Simulation summary

3R-MoS2, Sb(Mo), chemical potentials referenced to the elemental phases by HSE06 (remark: a hybrid suits this metal reservoir poorly; not checked against measurements) -> formation energy with Fermi level in mid gap 5.35 eV, most stable charge with Fermi level in mid gap -1 e, formation energy with Fermi level at valence band top (charge 0) 5.86 eV, formation energy with Fermi level at valence band top (charge -1) 6.02 eV
cubic BAs (F-43m), interstitial Cu, with the pure elements as reservoirs by HSE06 (remark: a lower state may be missing; not checked against measurements) -> formation energy with Fermi level in mid gap 3.44 eV, most stable charge with Fermi level in mid gap 1 e, formation energy with Fermi level at valence band top (charge +1) 2.52 eV
h-BN, Ru(B), chemical potentials referenced to the elemental phases by r2SCAN+rVV10 with HSE06 band edges (remark: not converged with the cell's size; not checked against measurements) -> formation energy with Fermi level in mid gap 7.69 eV, most stable charge with Fermi level in mid gap 0.00 e
bixbyite In2O3 (Ia-3), H(i), chemical potentials referenced to the elemental phases by r2SCAN with HSE06 band edges (remark: a lower state may be missing; not checked against measurements) -> formation energy with Fermi level in mid gap -1.28 eV, most stable charge with Fermi level in mid gap 1 e
α-BeO, Na(i), chemical potentials referenced to the elemental phases by r2SCAN with HSE06 band edges (remark: a lower state may be missing; not checked against measurements) -> formation energy with Fermi level in mid gap 6.09 eV, most stable charge with Fermi level in mid gap 1 e
3C-SiC (F-43m), Hf(C), chemical potentials referenced to the elemental phases by rev-vdW-DF2 with HSE06 band edges (remark: not converged with the cell's size; not checked against measurements) -> formation energy with Fermi level in mid gap 7.95 eV, most stable charge with Fermi level in mid gap 2 e
cuprite Cu2O, N(i), chemical potentials referenced to the elemental phases by rev-vdW-DF2 with HSE06 band edges (remark: a lower state may be missing; not checked against measurements) -> formation energy with Fermi level in mid gap 3.17 eV, most stable charge with Fermi level in mid gap 0.00 e
tetragonal PbTiO3 (P4mm), Zn on Pb's site, with the pure elements as reservoirs by HSE06 (remark: not checked against measurements) -> formation energy with Fermi level in mid gap 0.18 eV, most stable charge with Fermi level in mid gap 0.00 e, formation energy with Fermi level at valence band top (charge 0) 0.18 eV